| compound | space group | functional | remark | second-order elastic constant C$_{11}$ [GPa] |
|---|---|---|---|---|
| ScZr2N3 | P-3m1 | PBEsol | doubtful: two programs disagree under PBEsol | 465.6 |